DFT results

MgCu4P2 (P42/mnm), -0.8% biaxial strain in the (001) plane
functional: HSE03
calculated band-gap energy: 0.00 eV

Au1 Ba2 Pt1 (Amm2)
functional: HSE
electronic density of states near the Fermi level (within about 0.2 eV): 0.475 states/eV per atom
⟨v<sub>F</sub>⟩: 5.496 10⁵ m/s